RhNi3Hf4 (space group Pmm2) by r²SCAN => hyperbolic bandwidth 0.00 eV, interband ε_2 averaged over 800–2500 nm 44
Sn4Pt2Ni (space group R-3m) by r²SCAN => hyperbolic bandwidth 0.00 eV, interband ε_2 averaged over 800–2500 nm 27
HoAuAl (space group Pnma) by r²SCAN => hyperbolic bandwidth 0.00 eV, interband ε_2 averaged over 800–2500 nm 33
SmAuGe (space group P63mc) by r²SCAN => hyperbolic bandwidth 0.00 eV, interband ε_2 averaged over 800–2500 nm 16
Ga2Ir2MgY (space group P-3m1) by r²SCAN => hyperbolic bandwidth 0.00 eV, interband ε_2 averaged over 800–2500 nm 32
GaAgCa (space group Pnma) by r²SCAN => hyperbolic bandwidth 0.00 eV, interband ε_2 averaged over 800–2500 nm 32
In9YCa2 (space group P4/mmm) by r²SCAN => hyperbolic bandwidth 0.00 eV, interband ε_2 averaged over 800–2500 nm 56
InLa6Sb (space group P4/mmm) by r²SCAN => hyperbolic bandwidth 0.00 eV, interband ε_2 averaged over 800–2500 nm 48
Al2Au4MgY (space group R-3m) by r²SCAN => hyperbolic bandwidth 0.00 eV, interband ε_2 averaged over 800–2500 nm 48
Sc4P3Te (space group P6_3/mmc) by r²SCAN => hyperbolic bandwidth 0.24 eV, interband ε_2 averaged over 800–2500 nm 16
Rh3Ni2Ca (space group P6/mmm) by r²SCAN => hyperbolic bandwidth 0.00 eV, interband ε_2 averaged over 800–2500 nm 56
LaHg2 (space group P6/mmm) by r²SCAN => hyperbolic bandwidth 0.00 eV, interband ε_2 averaged over 800–2500 nm 31
Pd2Mg2Sc (space group C2/m) by r²SCAN => hyperbolic bandwidth 0.00 eV, interband ε_2 averaged over 800–2500 nm 36
AlIn8Ca2 (space group P4/mmm) by r²SCAN => hyperbolic bandwidth 0.00 eV, interband ε_2 averaged over 800–2500 nm 61
In2Ag5 (space group Cccm) by r²SCAN => hyperbolic bandwidth 0.00 eV, interband ε_2 averaged over 800–2500 nm 37
Zn8Ag2Cu (space group C2/m) by r²SCAN => hyperbolic bandwidth 0.00 eV, interband ε_2 averaged over 800–2500 nm 41